{"compound": "clean (0001) surface of ruthenium", "system": "C atom (in C2H6N; bonded to 3 H and N; one of 2 alike) of reacted W(NtBu)2(NMe2)2 (split into C10H24N3W (on Ru) and C2H6N (on Ru)), coverage 0.63 per nm²", "method": "r2SCAN ΔSCF on r2SCAN+rVV10 geometries", "remark": "its lab check passed, but had no case like this; other products may be lower", "core-level C 1s binding energy (from the Fermi level, calibrated to one measured line) [eV]": 285.05}
{"compound": "1T-PtSe2 monolayer, free-standing, with adjacent upper-face and lower-face Se vacancies at minimum separation and one Bi atom", "method": "RPBE on r2SCAN+rVV10 geometries", "remark": "not checked against measurements; leaving the opening costs more", "barrier to pass through the sheet from where it lands [eV]": 1.75}
{"compound": "β-Ga2O3", "space_group": "C2/m, #12", "system": "chromium substituting for gallium, charge 0, spin 3/2, on the Ga site with 6 O at a mean 2.00 Å, about Cs symmetry, nucleus: Ga with 6 O at 1.94 to 2.08 Å, 3.08 Å from the atom with the most spin, mean of 2 alike", "method": "HSE06 hybrid DFT", "quadrupole coupling eQVzz/h of ⁶⁹Ga [MHz]": 10.7, "field-gradient asymmetry η": 0.22, "net spin on the atom (in its Voronoi cell) [electrons]": 0.003, "net s spin on the atom (in its PAW sphere) [electrons]": 0.002, "net p spin on the atom (in its PAW sphere) [electrons]": 0.001}
{"compound": "Si_Ta substitutional defect in amorphous TaN", "system": "mean over sites", "method": "r2SCAN meta-GGA", "remark": "a learned potential made the glass", "Bader charge of Si [e]": 2.01, "Bader volume of Si [Å³]": 7.9, "magnetic moment of Si [μB]": 0.0, "distance from Si to its nearest atom [Å]": 1.75}